First-principles data

InIr3B (No. 166), Tl_In center, substitution level 1/7 | r2SCAN+SOC | density of electronic states g(E) within roughly 0.4 eV on either side of the Fermi level: 0.427 states/eV per atom
IrRu (No. 51) | HLE17 | density of electronic states g(E) within roughly 0.2 eV on either side of the Fermi level: 1.094 states/eV per atom | average Fermi velocity: 4.513 10⁵ m/s
Pd8Te (No. 139), (1 0 0) surface, 8.3 Å thick layer | PET-MAD-S 1.6 (machine-learned potential) | γ_surf: 1.56 J/m²
Al3GaP2As2 (No. 38) | LC-ωPBE | Θ_D (elastic): 468.2 K
Pt2B (No. 194), F_B center, substitution level 1/8 | HSE06 | density of electronic states g(E) within roughly 0.4 eV on either side of the Fermi level: 0.325 states/eV per atom
Mo3V3Si2 (No. 155) | HSE06 | density of electronic states g(E) within roughly 0.4 eV on either side of the Fermi level: 0.319 states/eV per atom
r-Al2Ti | BEEF-vdW | density of electronic states g(E) within roughly 0.4 eV on either side of the Fermi level: 0.469 states/eV per atom
Al5Nb (No. 15), W_Nb center, substitution level 1/6 | r²SCAN | lattice constant a: 8.627 angstrom | unit cell dimension b: 4.985 angstrom | lattice parameter c: 9.291 angstrom | doped-site bond distance d_avg, averaged over the 12 nearest neighbours: 2.795 angstrom | volumetric strain based on volume per atom: -1.019 %
AgMgF4 (No. 14), (0 0 1) surface, 10.8 Å thick layer | TASK | density of electronic states g(E) within roughly 0.2 eV on either side of the Fermi level: 0.678 states/eV per atom
Ba2Sr2PBr5 (Immm) | HSE06 (remark: doubtful: the cell and its end members may not have kept one structure) | ΔH_mix relative to Sr4PBr5 (C2/m) and Ba4PBr5 (C2/m): -8.061 meV atom⁻¹
InCuLu (No. 157), Ca_Lu center, substitution level 1/9 | r2SCAN+rVV10 (remark: doubtful: it includes the strain energy of another functional's geometry) | ΔE_sub: 0.54 eV
ZnNi4U (No. 216), Hf_U center, substitution level 1/4 | HSE06 | density of electronic states g(E) within roughly 0.4 eV on either side of the Fermi level: 0.600 states/eV per atom
Ga4Ni3RuY2 (No. 115), Zn_Ga center (site 2 of 3), substitution level 1/16 | r²SCAN | ΔE_sub: 0.61 eV
CaS2O6, Na substituting for Ca in a sheet, 1 in 4 | r2SCAN+D3(BJ) | net spin magnetisation per cell: 1 μ_B | maximum site-projected spin moment: 0.040 μ_B
Pd2Pt12MoV (No. 139) | PBEsol | computed VBM–CBM gap: 0.00 eV
PbAgCsF6 (No. 149) | GAM | bulk modulus B_0: 19 GPa